the gas-phase ligand exchange Ti(CH3)Cl3 + BH3 → TiH(CH3)Cl2 + BH2Cl by collision-limit rate theory on PW6B95-D3(BJ)//ωB97X-D3(BJ) (remark: not checked against measurements; no saddle was found, and the real rate may be far lower; the pair may be trapped as a complex) -> log10 of the upper-bound bimolecular rate constant in cm³/(molecule·s) at 100 °C (high-pressure limit) -20.5, log10 of the upper-bound bimolecular rate constant in cm³/(molecule·s) at 200 °C (high-pressure limit) -17.8, log10 of the upper-bound bimolecular rate constant in cm³/(molecule·s) at 300 °C (high-pressure limit) -16.0, log10 of the upper-bound bimolecular rate constant in cm³/(molecule·s) at 400 °C (high-pressure limit) -14.7
metathesis reaction TaF5 + AlH(CH3)2 → TaHF4 + Al(CH3)2F in the gas phase by collision theory for hard spheres 5 Å across (remark: not checked against measurements; no saddle was found, and the real rate may be far lower; the pair may be trapped as a complex) -> log10 of the upper-bound bimolecular rate constant in cm³/(molecule·s) at 100 °C (high-pressure limit) -9.5, log10 of the upper-bound bimolecular rate constant in cm³/(molecule·s) at 200 °C (high-pressure limit) -9.4, log10 of the upper-bound bimolecular rate constant in cm³/(molecule·s) at 300 °C (high-pressure limit) -9.4, log10 of the upper-bound bimolecular rate constant in cm³/(molecule·s) at 400 °C (high-pressure limit) -9.4
metathesis reaction Nb(CH3O)5 + BH3 → NbH(CH3O)4 + BH2OCH3 in the gas phase by collision theory for hard spheres 5 Å across (remark: not checked against measurements; no saddle was found, and the real rate may be far lower) -> log10 of the upper-bound bimolecular rate constant in cm³/(molecule·s) at 100 °C (high-pressure limit) -9.2, log10 of the upper-bound bimolecular rate constant in cm³/(molecule·s) at 200 °C (high-pressure limit) -9.2, log10 of the upper-bound bimolecular rate constant in cm³/(molecule·s) at 300 °C (high-pressure limit) -9.1, log10 of the upper-bound bimolecular rate constant in cm³/(molecule·s) at 400 °C (high-pressure limit) -9.1
vapor-phase conversion of RhCl3 and SiCl3 into RhCl2 and SiCl4 by an abstraction mechanism by collision theory for hard spheres 5 Å across (remark: not checked against measurements; no saddle was found, and the real rate may be far lower; needs a change of spin, so may be far slower) -> log10 of an upper bound on the rate constant in cm³ molecule⁻¹ s⁻¹ (100 °C, quartet path, high-pressure limit) -9.6, log10 of an upper bound on the rate constant in cm³ molecule⁻¹ s⁻¹ (200 °C, quartet path, high-pressure limit) -9.6, log10 of an upper bound on the rate constant in cm³ molecule⁻¹ s⁻¹ (300 °C, quartet path, high-pressure limit) -9.5, log10 of an upper bound on the rate constant in cm³ molecule⁻¹ s⁻¹ (400 °C, quartet path, high-pressure limit) -9.5
the gas-phase oxidative addition Co(CO)3 + SiH2Cl2 → CoH(SiHCl2)(CO)3 by collision-limit rate theory on r²SCAN-D4//ωB97X-D3(BJ) (remark: the same calculation in ωB97M-V missed its lab check on rates; no saddle was found, and the real rate may be far lower; may be far slower at low pressure; a second search found a slower path, over a saddle; the bond is only partly broken in the product) -> log10 of the upper-bound bimolecular rate constant in cm³/(molecule·s) at 100 °C (high-pressure limit) -9.5, log10 of the upper-bound bimolecular rate constant in cm³/(molecule·s) at 200 °C (high-pressure limit) -9.5, log10 of the upper-bound bimolecular rate constant in cm³/(molecule·s) at 300 °C (high-pressure limit) -9.5, log10 of the upper-bound bimolecular rate constant in cm³/(molecule·s) at 400 °C (high-pressure limit) -9.5
formation of Hf(SiCl3)Cl3 from HfCl4 and SiCl2 via gas-phase insertion by collision-limit rate theory on PW6B95-D3(BJ)//ωB97X-D3(BJ) (remark: the same calculation in ωB97M-V missed its lab check on rates; no saddle was found, and the real rate may be far lower; may be far slower at low pressure; the bond is only partly broken in the product) -> log10 of the upper-bound bimolecular rate constant in cm³/(molecule·s) at 100 °C (high-pressure limit) -9.7, log10 of the upper-bound bimolecular rate constant in cm³/(molecule·s) at 200 °C (high-pressure limit) -10.1, log10 of the upper-bound bimolecular rate constant in cm³/(molecule·s) at 300 °C (high-pressure limit) -10.7, log10 of the upper-bound bimolecular rate constant in cm³/(molecule·s) at 400 °C (high-pressure limit) -11.1
gas-phase abstraction Ru(EtCp)(dmpd) + OH → Ru(cyclo[C(CHCH3)CHCHCHCH])(dmpd) + H2O, dmpd: 2,4-dimethylpentadienyl by collision theory for hard spheres 5 Å across (remark: not checked against measurements; no saddle was found, and the real rate may be far lower) -> log10 of the upper-bound bimolecular rate constant in cm³/(molecule·s) at 100 °C (high-pressure limit) -9.3, log10 of the upper-bound bimolecular rate constant in cm³/(molecule·s) at 200 °C (high-pressure limit) -9.2, log10 of the upper-bound bimolecular rate constant in cm³/(molecule·s) at 300 °C (high-pressure limit) -9.2, log10 of the upper-bound bimolecular rate constant in cm³/(molecule·s) at 400 °C (high-pressure limit) -9.1
gas-phase ligand exchange ScCp3 + AlH3 → ScHCp2 + AlH2Cp by collision-limit rate theory on PBE0-D3(BJ)//ωB97X-D3(BJ) (remark: not checked against measurements; no saddle was found, and the real rate may be far lower; the pair may be trapped as a complex) -> log10 of the upper-bound bimolecular rate constant in cm³/(molecule·s) at 100 °C (high-pressure limit) -9.7, log10 of the upper-bound bimolecular rate constant in cm³/(molecule·s) at 200 °C (high-pressure limit) -9.4, log10 of the upper-bound bimolecular rate constant in cm³/(molecule·s) at 300 °C (high-pressure limit) -9.3, log10 of the upper-bound bimolecular rate constant in cm³/(molecule·s) at 400 °C (high-pressure limit) -9.3
the gas-phase protolysis CoCl2 + N2H4 → Co(NH2NH)Cl + HCl by collision-limit rate theory on PW6B95-D3(BJ)//ωB97X-D3(BJ) (remark: the same calculation in ωB97M-V missed its lab check on rates; no saddle was found, and the real rate may be far lower; the pair may be trapped as a complex) -> log10 of the upper-bound bimolecular rate constant in cm³/(molecule·s) at 100 °C (high-pressure limit) -18.3, log10 of the upper-bound bimolecular rate constant in cm³/(molecule·s) at 200 °C (high-pressure limit) -16.2, log10 of the upper-bound bimolecular rate constant in cm³/(molecule·s) at 300 °C (high-pressure limit) -14.8, log10 of the upper-bound bimolecular rate constant in cm³/(molecule·s) at 400 °C (high-pressure limit) -13.9
the gas-phase oxidative addition CoCp(CO) + HI → CoHCpI(CO) by collision-limit rate theory on PW6B95-D3(BJ)//ωB97X-D3(BJ) (remark: the same calculation in ωB97M-V missed its lab check on rates; no saddle was found, and the real rate may be far lower; needs a change of spin, so may be far slower; may be far slower at low pressure) -> upper limit of log10 of the reaction rate constant in cm³ per molecule per second (S = 0 pathway, 100 °C, P → ∞) -9.6, upper limit of log10 of the reaction rate constant in cm³ per molecule per second (S = 0 pathway, 200 °C, P → ∞) -9.5, upper limit of log10 of the reaction rate constant in cm³ per molecule per second (S = 0 pathway, 300 °C, P → ∞) -9.5, upper limit of log10 of the reaction rate constant in cm³ per molecule per second (S = 0 pathway, 400 °C, P → ∞) -9.5
gas-phase ligand exchange Cu(Me-amd) + Zn(C2H5)2 → Cu(C2H5) + Zn(Me-amd)(C2H5), Me-amd: N,N'-dimethylacetamidinate by collision-limit rate theory on ωB97M-V//ωB97X-D3(BJ) (remark: not checked against measurements; no saddle was found, and the real rate may be far lower; the pair may be trapped as a complex) -> log10 of the upper-bound bimolecular rate constant in cm³/(molecule·s) at 100 °C (high-pressure limit) -9.6, log10 of the upper-bound bimolecular rate constant in cm³/(molecule·s) at 200 °C (high-pressure limit) -9.5, log10 of the upper-bound bimolecular rate constant in cm³/(molecule·s) at 300 °C (high-pressure limit) -9.5, log10 of the upper-bound bimolecular rate constant in cm³/(molecule·s) at 400 °C (high-pressure limit) -9.5
the gas-phase ligand exchange Al(CH3)2Cl + Al(CH3)2Cl → Al(CH3)Cl2 + Al(CH3)3 by collision-limit rate theory on ωB97M-V//ωB97X-D3(BJ) (remark: not checked against measurements; no saddle was found, and the real rate may be far lower) -> log10 of the upper-bound bimolecular rate constant in cm³/(molecule·s) at 100 °C (high-pressure limit) -12.4, log10 of the upper-bound bimolecular rate constant in cm³/(molecule·s) at 200 °C (high-pressure limit) -11.9, log10 of the upper-bound bimolecular rate constant in cm³/(molecule·s) at 300 °C (high-pressure limit) -11.5, log10 of the upper-bound bimolecular rate constant in cm³/(molecule·s) at 400 °C (high-pressure limit) -11.2
protolytic elimination of HCl from MoCl5 + HCOOH to form Mo(HCOO)Cl4 in the gas phase by collision-limit rate theory on r²SCAN-D4//ωB97X-D3(BJ) (ωB97X-V for some structures) (remark: the same calculation in ωB97M-V missed its lab check on rates; no saddle was found, and the real rate may be far lower) -> log10 of the upper-bound bimolecular rate constant in cm³/(molecule·s) at 100 °C (high-pressure limit) -9.5, log10 of the upper-bound bimolecular rate constant in cm³/(molecule·s) at 200 °C (high-pressure limit) -9.6, log10 of the upper-bound bimolecular rate constant in cm³/(molecule·s) at 300 °C (high-pressure limit) -9.6, log10 of the upper-bound bimolecular rate constant in cm³/(molecule·s) at 400 °C (high-pressure limit) -9.7
the gas-phase ligand exchange ScCl3 + Si2H6 → ScHCl2 + SiH3SiH2Cl by collision-limit rate theory on PBE0-D3(BJ)//ωB97X-D3(BJ) (remark: not checked against measurements; no saddle was found, and the real rate may be far lower) -> log10 of the upper-bound bimolecular rate constant in cm³/(molecule·s) at 100 °C (high-pressure limit) -27.2, log10 of the upper-bound bimolecular rate constant in cm³/(molecule·s) at 200 °C (high-pressure limit) -23.1, log10 of the upper-bound bimolecular rate constant in cm³/(molecule·s) at 300 °C (high-pressure limit) -20.4, log10 of the upper-bound bimolecular rate constant in cm³/(molecule·s) at 400 °C (high-pressure limit) -18.4
gas-phase ligand exchange InCp + AlH3 → InH + AlH2Cp by collision-limit rate theory on PBE0-D3(BJ)//ωB97X-D3(BJ) (remark: not checked against measurements; no saddle was found, and the real rate may be far lower; one step's saddle wasn't found in DFT) -> log10 of the upper-bound bimolecular rate constant in cm³/(molecule·s) at 100 °C (high-pressure limit) -19.2, log10 of the upper-bound bimolecular rate constant in cm³/(molecule·s) at 200 °C (high-pressure limit) -17.0, log10 of the upper-bound bimolecular rate constant in cm³/(molecule·s) at 300 °C (high-pressure limit) -15.5, log10 of the upper-bound bimolecular rate constant in cm³/(molecule·s) at 400 °C (high-pressure limit) -14.5
metathesis reaction Ta(CH3)3Cl2 + AlH3 → TaH(CH3)3Cl + AlH2Cl in the gas phase by collision-limit rate theory on r²SCAN-D4//ωB97X-D3(BJ) (remark: not checked against measurements; no saddle was found, and the real rate may be far lower) -> log10 of the upper-bound bimolecular rate constant in cm³/(molecule·s) at 100 °C (high-pressure limit) -11.2, log10 of the upper-bound bimolecular rate constant in cm³/(molecule·s) at 200 °C (high-pressure limit) -10.4, log10 of the upper-bound bimolecular rate constant in cm³/(molecule·s) at 300 °C (high-pressure limit) -10.0, log10 of the upper-bound bimolecular rate constant in cm³/(molecule·s) at 400 °C (high-pressure limit) -9.7
protolytic elimination of HCl from IrCl3 + CH3OH to form Ir(CH3O)Cl2 in the gas phase by collision-limit rate theory on PW6B95-D3(BJ)//ωB97X-D3(BJ) (remark: the same calculation in ωB97M-V missed its lab check on rates; no saddle was found, and the real rate may be far lower; a ground state's spin is unsure; needs a change of spin, so may be far slower; the pair may be trapped as a complex; a second search found a slower path, over a saddle; strong spin-orbit coupling is left out) -> upper limit of log10 of the reaction rate constant in cm³ per molecule per second (S = 0 pathway, 100 °C, P → ∞) -14.0, upper limit of log10 of the reaction rate constant in cm³ per molecule per second (S = 0 pathway, 200 °C, P → ∞) -13.4, upper limit of log10 of the reaction rate constant in cm³ per molecule per second (S = 0 pathway, 300 °C, P → ∞) -12.9, upper limit of log10 of the reaction rate constant in cm³ per molecule per second (S = 0 pathway, 400 °C, P → ∞) -12.6
metathesis reaction TiI4 + AlCl3 → TiClI3 + AlCl2I in the gas phase by collision-limit rate theory on CCSD(T)//ωB97X-D3(BJ) (remark: not checked against measurements; no saddle was found, and the real rate may be far lower) -> log10 of the upper-bound bimolecular rate constant in cm³/(molecule·s) at 100 °C (high-pressure limit) -9.9, log10 of the upper-bound bimolecular rate constant in cm³/(molecule·s) at 200 °C (high-pressure limit) -9.8, log10 of the upper-bound bimolecular rate constant in cm³/(molecule·s) at 300 °C (high-pressure limit) -9.7, log10 of the upper-bound bimolecular rate constant in cm³/(molecule·s) at 400 °C (high-pressure limit) -9.6
formation of MoH(C6H6)(SiH3)(CO)2 from Mo(C6H6)(CO)2 and SiH4 by gas-phase oxidative addition by collision theory for hard spheres 5 Å across (remark: not checked against measurements; no saddle was found, and the real rate may be far lower; one step's saddle wasn't found in DFT; may be far slower at low pressure) -> log10 of the upper-bound bimolecular rate constant in cm³/(molecule·s) at 100 °C (high-pressure limit) -9.4, log10 of the upper-bound bimolecular rate constant in cm³/(molecule·s) at 200 °C (high-pressure limit) -9.3, log10 of the upper-bound bimolecular rate constant in cm³/(molecule·s) at 300 °C (high-pressure limit) -9.3, log10 of the upper-bound bimolecular rate constant in cm³/(molecule·s) at 400 °C (high-pressure limit) -9.3
metathesis reaction MoO2Cl2 + BH3 → MoH(O)2Cl + BH2Cl in the gas phase by collision-limit rate theory on PW6B95-D3(BJ)//ωB97X-D3(BJ) (remark: not checked against measurements; no saddle was found, and the real rate may be far lower; a second search found a slower path, over a saddle) -> log10 of the upper-bound bimolecular rate constant in cm³/(molecule·s) at 100 °C (high-pressure limit) -12.2, log10 of the upper-bound bimolecular rate constant in cm³/(molecule·s) at 200 °C (high-pressure limit) -11.3, log10 of the upper-bound bimolecular rate constant in cm³/(molecule·s) at 300 °C (high-pressure limit) -10.8, log10 of the upper-bound bimolecular rate constant in cm³/(molecule·s) at 400 °C (high-pressure limit) -10.4
protolytic elimination of HCl from NiCl2 + N2H4 to form Ni(NH2NH)Cl in the gas phase by collision-limit rate theory on ωB97M-V//ωB97X-D3(BJ) (remark: this method missed its lab check on rates; no saddle was found, and the real rate may be far lower; a ground state's spin is unsure; the pair may be trapped as a complex) -> log10 of the upper-bound bimolecular rate constant in cm³/(molecule·s) at 100 °C (high-pressure limit) -15.9, log10 of the upper-bound bimolecular rate constant in cm³/(molecule·s) at 200 °C (high-pressure limit) -14.3, log10 of the upper-bound bimolecular rate constant in cm³/(molecule·s) at 300 °C (high-pressure limit) -13.2, log10 of the upper-bound bimolecular rate constant in cm³/(molecule·s) at 400 °C (high-pressure limit) -12.5
the gas-phase ligand exchange RhH(CO)4 + AlCl3 → RhCl(CO)4 + AlHCl2 by collision-limit rate theory on PBE0-D3(BJ)//ωB97X-D3(BJ) (remark: not checked against measurements; no saddle was found, and the real rate may be far lower) -> log10 of the upper-bound bimolecular rate constant in cm³/(molecule·s) at 100 °C (high-pressure limit) -29.2, log10 of the upper-bound bimolecular rate constant in cm³/(molecule·s) at 200 °C (high-pressure limit) -24.9, log10 of the upper-bound bimolecular rate constant in cm³/(molecule·s) at 300 °C (high-pressure limit) -22.1, log10 of the upper-bound bimolecular rate constant in cm³/(molecule·s) at 400 °C (high-pressure limit) -20.1
metathesis reaction ScBr3 + AlCl3 → ScBr2Cl + AlBrCl2 in the gas phase by collision-limit rate theory on PW6B95-D3(BJ)//ωB97X-D3(BJ) (remark: not checked against measurements; no saddle was found, and the real rate may be far lower; the pair may be trapped as a complex) -> log10 of the upper-bound bimolecular rate constant in cm³/(molecule·s) at 100 °C (high-pressure limit) -9.7, log10 of the upper-bound bimolecular rate constant in cm³/(molecule·s) at 200 °C (high-pressure limit) -9.6, log10 of the upper-bound bimolecular rate constant in cm³/(molecule·s) at 300 °C (high-pressure limit) -9.6, log10 of the upper-bound bimolecular rate constant in cm³/(molecule·s) at 400 °C (high-pressure limit) -9.6
metathesis reaction MoO2Br2 + BH3 → MoH(O)2Br + BH2Br in the gas phase by collision-limit rate theory on ωB97M-V//ωB97X-D3(BJ) (remark: not checked against measurements; no saddle was found, and the real rate may be far lower) -> log10 of the upper-bound bimolecular rate constant in cm³/(molecule·s) at 100 °C (high-pressure limit) -13.5, log10 of the upper-bound bimolecular rate constant in cm³/(molecule·s) at 200 °C (high-pressure limit) -12.3, log10 of the upper-bound bimolecular rate constant in cm³/(molecule·s) at 300 °C (high-pressure limit) -11.5, log10 of the upper-bound bimolecular rate constant in cm³/(molecule·s) at 400 °C (high-pressure limit) -11.0
metathesis reaction TaF5 + BH3 → TaHF4 + BH2F in the gas phase by collision-limit rate theory on PW6B95-D3(BJ)//ωB97X-D3(BJ) (remark: not checked against measurements; no saddle was found, and the real rate may be far lower) -> log10 of the upper-bound bimolecular rate constant in cm³/(molecule·s) at 100 °C (high-pressure limit) -10.5, log10 of the upper-bound bimolecular rate constant in cm³/(molecule·s) at 200 °C (high-pressure limit) -10.0, log10 of the upper-bound bimolecular rate constant in cm³/(molecule·s) at 300 °C (high-pressure limit) -9.7, log10 of the upper-bound bimolecular rate constant in cm³/(molecule·s) at 400 °C (high-pressure limit) -9.5
the gas-phase ligand exchange Ni(CH2CHCH2)2 + BH3 → NiH(CH2CHCH2) + BH2CH2CHCH2 by collision-limit rate theory on PBE0-D3(BJ)//ωB97X-D3(BJ) (remark: not checked against measurements; no saddle was found, and the real rate may be far lower) -> log10 of the upper-bound bimolecular rate constant in cm³/(molecule·s) at 100 °C (high-pressure limit) -22.9, log10 of the upper-bound bimolecular rate constant in cm³/(molecule·s) at 200 °C (high-pressure limit) -19.4, log10 of the upper-bound bimolecular rate constant in cm³/(molecule·s) at 300 °C (high-pressure limit) -17.1, log10 of the upper-bound bimolecular rate constant in cm³/(molecule·s) at 400 °C (high-pressure limit) -15.6
the gas-phase ligand exchange RhCl(CO)2 + AlI3 → RhI(CO)2 + AlClI2 by collision theory for hard spheres 5 Å across (remark: not checked against measurements; no saddle was found, and the real rate may be far lower; the pair may be trapped as a complex) -> log10 of the upper-bound bimolecular rate constant in cm³/(molecule·s) at 100 °C (high-pressure limit) -9.7, log10 of the upper-bound bimolecular rate constant in cm³/(molecule·s) at 200 °C (high-pressure limit) -9.7, log10 of the upper-bound bimolecular rate constant in cm³/(molecule·s) at 300 °C (high-pressure limit) -9.6, log10 of the upper-bound bimolecular rate constant in cm³/(molecule·s) at 400 °C (high-pressure limit) -9.6
the gas-phase ligand exchange RhCl(CO)2 + Al(N(CH3)2)3 → Rh(N(CH3)2)(CO)2 + Al(N(CH3)2)2Cl by collision-limit rate theory on PBE0-D3(BJ)//ωB97X-D3(BJ) (remark: not checked against measurements; no saddle was found, and the real rate may be far lower; the pair may be trapped as a complex) -> log10 of the upper-bound bimolecular rate constant in cm³/(molecule·s) at 100 °C (high-pressure limit) -9.6, log10 of the upper-bound bimolecular rate constant in cm³/(molecule·s) at 200 °C (high-pressure limit) -9.6, log10 of the upper-bound bimolecular rate constant in cm³/(molecule·s) at 300 °C (high-pressure limit) -9.5, log10 of the upper-bound bimolecular rate constant in cm³/(molecule·s) at 400 °C (high-pressure limit) -9.5
the gas-phase insertion AlCl3 + SiCl2 → Al(SiCl3)Cl2 by collision-limit rate theory on ωB97M-V//ωB97X-D3(BJ) (remark: this method missed its lab check on rates; no saddle was found, and the real rate may be far lower; may be far slower at low pressure) -> log10 of the upper-bound bimolecular rate constant in cm³/(molecule·s) at 100 °C (high-pressure limit) -9.5, log10 of the upper-bound bimolecular rate constant in cm³/(molecule·s) at 200 °C (high-pressure limit) -9.5, log10 of the upper-bound bimolecular rate constant in cm³/(molecule·s) at 300 °C (high-pressure limit) -9.5, log10 of the upper-bound bimolecular rate constant in cm³/(molecule·s) at 400 °C (high-pressure limit) -9.5
the gas-phase ligand exchange Al(CH3)3 + AlH3 → AlH(CH3)2 + AlH2(CH3) by collision theory for hard spheres 5 Å across (remark: not checked against measurements; no saddle was found, and the real rate may be far lower; the pair may be trapped as a complex) -> log10 of the upper-bound bimolecular rate constant in cm³/(molecule·s) at 100 °C (high-pressure limit) -9.3, log10 of the upper-bound bimolecular rate constant in cm³/(molecule·s) at 200 °C (high-pressure limit) -9.3, log10 of the upper-bound bimolecular rate constant in cm³/(molecule·s) at 300 °C (high-pressure limit) -9.2, log10 of the upper-bound bimolecular rate constant in cm³/(molecule·s) at 400 °C (high-pressure limit) -9.2
the gas-phase abstraction MoF6 + SiCl3 → MoF5 + SiCl3F by collision theory for hard spheres 5 Å across (remark: not checked against measurements; no saddle was found, and the real rate may be far lower) -> log10 of the upper-bound bimolecular rate constant in cm³/(molecule·s) at 100 °C (high-pressure limit) -9.6, log10 of the upper-bound bimolecular rate constant in cm³/(molecule·s) at 200 °C (high-pressure limit) -9.6, log10 of the upper-bound bimolecular rate constant in cm³/(molecule·s) at 300 °C (high-pressure limit) -9.5, log10 of the upper-bound bimolecular rate constant in cm³/(molecule·s) at 400 °C (high-pressure limit) -9.5
metathesis reaction AlF3 + AlI3 → AlF2I + AlFI2 in the gas phase by collision-limit rate theory on PBE0-D3(BJ)//ωB97X-D3(BJ) (remark: not checked against measurements; no saddle was found, and the real rate may be far lower; the pair may be trapped as a complex) -> log10 of the upper-bound bimolecular rate constant in cm³/(molecule·s) at 100 °C (high-pressure limit) -9.7, log10 of the upper-bound bimolecular rate constant in cm³/(molecule·s) at 200 °C (high-pressure limit) -9.6, log10 of the upper-bound bimolecular rate constant in cm³/(molecule·s) at 300 °C (high-pressure limit) -9.5, log10 of the upper-bound bimolecular rate constant in cm³/(molecule·s) at 400 °C (high-pressure limit) -9.5